First-principles data

When MgY2O4 [Cmce] is calculated with LAK (remark: doubtful), the directionally averaged hole effective mass (harmonic mean) is 1.769 mₑ.